First-principles data

When the band of the Ru-C stretch of C bonded to O and Ru (mixed with the skeletal bend at C bonded to O and Ru; skeletal bend at Ru bonded to six C and O; one mode per cell) at the reacting site after the step Ru(chd)(CO)3 → Ru(chd)(CO)2* + CO (chd = 1,3-cyclohexadiene) on hydroxylated α-Al2O3(0001), with 15.3 bridging OH per nm² (1.4 nm² cell) is calculated with PBEsol (remark: the product may have lower forms), the avg. bond length (stretching bonds) is 1.866 Å.
When surface Al(C2H5)3 splitting into Al(C2H5)2 and C2H5, all adsorbed, on Al/Ni-terminated NiAl(110) precovered with 1.2 acac per nm² (1.64 nm² cell, acac: acetylacetonate) is calculated with r²SCAN+rVV10//rev-vdW-DF2 (remark: the same calculation in rev-vdW-DF2 missed its lab check on clean surfaces' barriers), the barrier height from the adsorbed reactant to the transition state is 0.25 eV and the ETS relative to the gas-phase reactant is -1.13 eV.
When tetragonal Mo5Si3 (I4/mcm) (W5Si3-type structure, in shear on (110) along [001], other stresses relaxed) is calculated with r2SCAN, the length of the most stretched Mo–Si bond at 17.5% shear strain is 2.860 Å, the length of the most stretched Mo–Si bond at 21% shear strain is 2.948 Å, the length of the most stretched Mo–Si bond at 24.5% shear strain is 3.038 Å, the length of the most stretched Mo–Si bond at 26.3% shear strain is 3.083 Å, the length of the most stretched Mo–Si bond at 28% shear strain is 3.119 Å and the length of the most stretched Mo–Si bond at 28.9% shear strain is 3.144 Å.
When solid Fe(C6H6O)(CO)3 (C6H6O has SMILES C=c1ccoc1=C) (molecular crystal, space group P2/c, 4 formula units per primitive cell) is calculated with PBE0-D4//rev-vdW-DF2 (remark: the same calculation in rev-vdW-DF2 missed its lab check on differences between like compounds), the static energy of sublimation ΔE_sub, phonons and molecular vibrations excluded is 73.6 kJ/mol, the enthalpy of sublimation at 298 K is 68.3 kJ/mol and the D4 dispersion contribution to the static sublimation energy is 76.5 kJ/mol.
We ran LAK ΔSCF on r²SCAN geometries on an amorphous mixed oxide of indium, gallium and zinc in the atomic proportions 1:1:2 (defect-free) (remark: such values missed their lab check; a learned potential made the glass) and found that its shift in the mean O 1s − Ga 2p binding-energy difference vs. crystalline β-Ga2O3, averaged over 8 quenched samples is -0.25 eV, its ΔΔE_B(O 1s − Ga 2p), site mean, relative to crystalline β-Ga2O3, minimum of 8 quenched samples is -0.34 eV, its maximum over 8 quenched samples of the change in the average O 1s minus Ga 2p binding-energy separation relative to crystalline β-Ga2O3 is -0.08 eV, its 1σ spread of the change in the mean binding energy difference (O 1s − Ga 2p) across 8 quenched samples is 0.09 eV, its shift of the mean BE(O 1s) − BE(In 3d) versus crystalline In2O3, averaged over 8 quenched samples is 0.13 eV and its Δ⟨BE(O 1s) − BE(In 3d)⟩ vs crystalline In2O3, min over 8 quenched samples is 0.06 eV.
When La-doped antipolar orthorhombic Pbca ZrO2 with 12.5% La on the cation sites and 3.12% charge-compensating O vacancies on the O sites (clamped to the polar phase's (111) plane at -2% biaxial strain, in its own lowest orientation, one quasi-random Zr28La4O62 cell) is calculated with r²SCAN+rVV10 (remark: not checked against measurements), the shortest edge length of the pseudo-cubic unit cell is 5.122 Å, the intermediate edge length of the pseudocubic cell is 5.145 Å and the pseudocubic long-axis length is 5.227 Å.
When a surface O atom (bonded to La, and to C of the adsorbate; 1.8 Å above the adsorbate-free surface's top heavy atom) beside intact adsorbed Mo(CO)6 on pristine (0001) facet of hexagonal-phase La2O3 (coverage 0.83 per nm²) is calculated with PBEsol ΔSCF on r²SCAN+rVV10 geometries (remark: its lab check passed, but had no case like this; a bond of the surface opens; a little less sure, as it converged slowly), the binding energy Eb of the oxygen 1s level with respect to the vacuum level of the surface without adsorbates (calibrated to one measured line) is 535.44 eV.
When aqueous Ge-O scission with H3PO4 as the etching species (Ge(OH)-OGeOH cluster for GeO) (3 further explicit waters, etchant at 1 mol/L, associative path) is calculated with ωB97M-V/C-PCM//B3LYP-D4 (remark: this method missed its lab check; the change with temperature is unreliable; counts from a minimum that may not be reached; rough, as its top isn't a saddle), the log10(k_Eyring/s⁻¹) per bond at 80 °C with 1 mol/L etchant is 8.8 and the log10(k_Eyring/s⁻¹) per bond at 160 °C with 1 mol/L etchant is 7.8.
When the ligand transfer Cl* + HI → I* + HCl, which hands I to a top Hf atom (originally bonded to 4 O and 3 Cl) on HfO2(-111) (monoclinic, chlorinated surface, 9.2 Cl/nm²) (1.31 nm² cell) is calculated with ωB97M-V//r²SCAN+rVV10 (remark: r2SCAN+rVV10 missed its lab check on barriers; a lower path may exist; includes the strain of a crowded layer; the saddle may be that of another motion), the E(TS) − E(adsorbed state) is 1.63 eV and the TS energy relative to separated reactants is 1.35 eV.
When a substitutional arsenic impurity neighboring a substitutional indium impurity in diamond-cubic Ge (in its lowest form at each charge) is calculated with HSE06, the V_rel (q = 0) is 11.8 Å^3, the slope of the defect formation energy versus biaxial strain in the (001) plane (tensile positive) for charge state 0 is -69 meV/%, the rate of change of the formation energy with uniaxial-stress tensile strain along [110], q = 0, lowest value over orientations is -36 meV/% and the maximum ∂E_form/∂ε over orientations, uniaxial tension along [110] with lateral relaxation, charge state 0 is -32 meV/%.
When the protonolysis reaction Al(CH3)2Cl(g) + CH3CH2OH(g) → Al(CH3CH2O)(CH3)Cl(g) + CH4(g) is calculated with transition-state theory with Eckart tunneling on CCSD(T)//ωB97X-D3(BJ) (remark: the same calculation in ωB97M-V missed its lab check on rates; overstated, as the saddle lies below the reactants), the log10 of the bimolecular rate constant in cm³/(molecule·s) at 100 °C (high-pressure limit) is -12.5, the log10 of the bimolecular rate constant in cm³/(molecule·s) at 200 °C (high-pressure limit) is -13.0, the log10 of the bimolecular rate constant in cm³/(molecule·s) at 300 °C (high-pressure limit) is -13.3 and the log10 of the bimolecular rate constant in cm³/(molecule·s) at 400 °C (high-pressure limit) is -13.5.
When the fifth transition state in the aqueous cleavage of the Si-O bond of Si(OH)F2-OSi(OH)3 (a cluster model of SiO2) by H2F3⁻ (3 further explicit waters, etchant at 1 mol/L, associative path; at this point: Si-O breaks and H transfer) is calculated with ωB97M-V/SMD//B3LYP-D4, the Wiberg bond order (WBO) of the silicon–oxygen bond to the leaving group is 0.05, the intrinsic atomic orbital partial charge on the central silicon atom is 2.05 e and the IAO charge on the leaving O is -0.92 e.
When tantalum diffusion via vacancies in trigonal Al3Ni2 (P-3m1) (on Ni's site, paired with a vacancy of Ni) is calculated with RPBE on r²SCAN geometries (remark: not checked against measurements; may not be converged with the cell's size), the Eb(solute–vacancy), with Eb > 0 for attraction is 1.28 eV.
We ran HSE06 on a regular O atom near the interface of SiO2 on the polar faces of 4H-SiC (2.5 Å into the amorphous SiO2 from interface 2, the C face, (000-1), of 4H-SiC against SiO2, total charge +1, reaction: H in a bond of the channel → H on the interface's O) (remark: one path at one site in one model; the bonds that change differ from those named; may include a change elsewhere in the stack; not checked against measurements) and found that its barrier for the forward reaction is 1.65 eV, its reverse reaction barrier is 1.86 eV and its reaction energy (negative = exothermic) is -0.21 eV.
We ran r²SCAN+rVV10 on wurtzite GaN with Sr on 8.33% of the cation sites and Sn on 8.33% of the cation sites (stress-free, one quasi-random Ga40Sr4Sn4N48 cell) (remark: not checked against measurements) and found that its thickness-extensional coupling factor squared, k_t² is 1.8 %.
When cobalt at the titanium position in rutile TiO2 (P42/mnm) (charge -2, spin 3/2, about D2h symmetry) is calculated with DD-PBE0 on HSE06 geometries, the spin population summed over all Co atoms is 2.66 electrons, the spin population summed over all O atoms is 0.24 electrons and the spin population summed over all Ti atoms is 0.10 electrons.
When brittle cleavage along a (111) sheet of C solutes occupying Si lattice sites in cubic CoSi2 (Fm-3m) (fluorite-type structure, 2.05 C per nm² or 1 per 4 primitive cells of the plane, neutral cell, cut between atomic planes 1.53 Å apart, with Si outermost on both sides) is calculated with RPBE on rescaled r²SCAN geometries (remark: not checked against measurements; may be of another magnetic state), the relaxed ΔW_sep per C atom (bulk-to-surface E_seg, negative if embrittling) is -0.72 eV, the relative change in relaxed W_sep vs. the pure crystal is -8.7 % and the relaxed W_sep (total for the two surfaces) is 2.40 J/m².
When a Si atom (in a molecule with no bond to the surface; bonded to F and 3 C) of intact adsorbed SiMe3F on am-SiO2 with a surface OH concentration of 4.1 per nm² (coverage 0.69 per nm²) is calculated with r²SCAN+rVV10 (remark: one small patch, and a learned potential made the glass; the surface is metastable, as it has a lower form), the Si-F bond distance is 1.65 Å, the Si-C bond distance is 1.85 Å and the z coordinate relative to the highest non-hydrogen atom of the slab without adsorbate is -0.3 Å.
When the Si-O bond cleavage of Si(OH)F2-OH by aqueous HF together with H3PO4 (3 further explicit waters, etchant at 1 mol/L, its parts already together, associative path) is calculated with ωB97M-V/SMD//B3LYP-D4 (remark: this method missed its lab check; a structure keeps a stray imaginary mode), the electronic energy change from the separated reactants to transition state 3 (Si-O bond dissociation) is -44.3 kJ/mol.
We ran B3LYP-D4/C-PCM on the fifth transition state in the aqueous cleavage of the Si-Sn bond of SiH2(OH)-SnH3 (a cluster model of SiGeSn) by HF2⁻ (3 further explicit waters, etchant at 1 mol/L, associative path; at this point: 2 H transfers) and found that its silicon–tin separation along the bond to the leaving group is 5.852 Å and its magnitude of the imaginary vibrational frequency is 1301 cm^-1.
When germanium at the aluminum position neighboring a nitrogen self-interstitial in 2H-AlN (charge +1, spin 1/2, about Cs symmetry, nucleus: N with 4 Al at 1.85 to 1.91 Å, 3.64 Å from the atom with the most spin, mean of 2 alike) is calculated with PBEsol on HSE06 geometries, the isotropic hyperfine parameter A_iso of ¹⁴N is 3.50 MHz, the nitrogen-14 anisotropic hyperfine parameter (A∥ − a)/2 is 1.95 MHz, the e²Qq/h (¹⁴N) is -0.52 MHz and the spin density integrated over the atom's Voronoi cell is 0.036 electrons.
We ran HSE06 on a substitutional tellurium impurity neighboring carbon at an interstitial site in diamond cubic Si (in its lowest form at each charge) and found that its ΔE_form at ε_vol = -1.5% (hydrostatic), q = +2, EF at VBM is 175 meV, its ΔE_form at ε_vol = +1.5% (hydrostatic), q = +2, EF at VBM is -173 meV, its change in defect formation energy at -2% biaxial strain in the (001) plane, most favorable orientation, charge state +2, Fermi level at the VBM is 210 meV, its change in defect formation energy at +2% biaxial strain in the (001) plane, most favorable orientation, charge state +2, Fermi level at the VBM is -209 meV, its change in defect formation energy at -1% strain under uniaxial stress along [110] for charge state +2, most favorable orientation, Fermi level at the VBM is 116 meV and its change in defect formation energy at +1% strain under uniaxial stress along [110] for charge state +2, most favorable orientation, Fermi level at the VBM is -86 meV.
When the band of the Mo-O stretch of O bonded to Mo (the higher in wavenumber of 2 such; one mode per cell) at the reacting site after the step O-H* + O-MoO2Cl* → (O)2MoO2* + HCl (earlier: MoO2Cl2 binds at O-H and loses Cl as HCl) on amorphous InGaZnO4 surface model (OH coverage = 6.9 nm⁻²) (1.2 nm² cell) is calculated with r²SCAN+rVV10 (remark: not checked against measurements; one small patch, and a learned potential made the glass; the product may have lower forms), the IIR per cell (E ⊥ surface) is 70 km/mol.
When aqueous Ga-O scission with H3PO4 as the etching species (Ga(OH)2(H2O)-OGa(OH)2(H2O) cluster for Ga2O3) (3 further explicit waters, etchant at 1 mol/L, a path on which the metal first binds the new group) is calculated with PBE0-D3(BJ)/SMD//B3LYP-D4 (remark: this method missed its lab check; includes the metal's uptake of water; the metal may hold too few waters; forms with a further bridge, which can be much lower, were left out), the reactant-complex free energy at 25 °C, referenced to the free reactants is -30.1 kJ/mol, the Gibbs free energy of the first transition state (Ga-O bond formation) relative to the separated reactants at 25 °C is -4.7 kJ/mol, the relative free energy of the pre-cleavage intermediate carrying a new non-aqua ligand on the metal (25 °C, sum of isolated reactants set to zero) is -38.6 kJ/mol and the ΔG(isolated reactants → transition state 2) for cleavage of the Ga–O bond at 25 °C is -23.6 kJ/mol.